At the DFT (r2SCAN) level, cubic K2ZrRuO6 (space group Fm-3m) shows a volume of 12.8 Å³ per atom.
At the hybrid DFT (HSE06) level, tetragonal ZnAl2SnAs4 (space group I-42m) shows a volume of 24.2 Å³ per atom.
At the rVV10 level, trigonal Sn2PtS2Se4 (space group P3m1) shows a volume of 24.0 Å³ per atom.
According to vdW-DF2, tetragonal Ga4SiGeS2 (space group I-4) has a volume of 25.2 Å³ per atom.